## Ca4Al6O13 (space group I-43m), Rh substituting for Al, 1 in 12
MS-B86bl results
remark: doubtful: it includes the strain energy of another functional's geometry
substitution energy: 8.24 eV